First-principles data

[rev-vdW-DF2] amorphous SiO2 surface model (OH coverage = 4.1 nm⁻²), band of the Ru-C stretch of CH bonded to two C and Ru (the lower in wavenumber of 2 such; one mode per cell) at the reacting site before the step O-H* + O-Ru(EtCp)* → (O)2Ru* + EtCpH (earlier: Ru(EtCp)(dmpd) binds at O-H and loses dmpd as Hdmpd; dmpd = 2,4-dimethylpentadienyl), lateral cell size 1.5 nm² (remark: not checked against measurements; one small patch, and a learned potential made the glass): infrared intensity (per cell, field normal to the surface) = 0.1 km/mol